{"compound": "In-Ga-Zn oxide (amorphous, 2:1:2 metal atomic ratio)", "system": "O atom (bonded to 1 Ga and 2 Zn; to 1 In and 2 Zn without the defect; 2.68 Å from the defect) at interstitial H (charge -1; as a hydroxyl; nearest metals Ga at 2.5 Å, Ga at 2.6 Å, Zn at 2.7 Å, Zn at 2.7 Å and Zn at 3.0 Å)", "method": "HSE06 on r2SCAN geometries", "remark": "such values missed their lab check; a learned potential made the glass; it may ionize in a larger cell; metals trap two of the electrons, and in HSE06 such forms are almost never as stable as charge +1; includes a lasting rearrangement of the glass", "¹⁷O NMR quadrupolar coupling parameter C_Q [MHz]": 4.66}
{"compound": "cyclo[C(CC)CCHCHCH] adsorbed on Al/Ir-terminated IrAl(110)", "method": "RPBE//rev-vdW-DF2", "remark": "the same calculation in rev-vdW-DF2 missed its lab check", "reaction energy of formation from gaseous CH4 and gaseous H2 [eV]": 11.31}
{"compound": "gaseous CoBr(CO)", "system": "name: bromo(carbonyl)cobalt", "method": "ωB97X-D3(BJ)", "Co–Br distance [Å]": 2.278, "Co–C distance [Å]": 1.826, "Br–Co–C angle [degrees]": 180}
{"compound": "o-HfO2 (Pca2₁, polar) with 1.56% of O sites vacant and uncompensated", "system": "monodomain (111) film under -2% biaxial epitaxial strain, Hf32O63 cell, long axis along 1, polarization (relative to fluorite) along 3", "method": "GGA-PBEsol", "remark": "not checked against measurements", "clamped-film piezoelectric coefficient d33,f along the film normal [pm/V]": -2.38}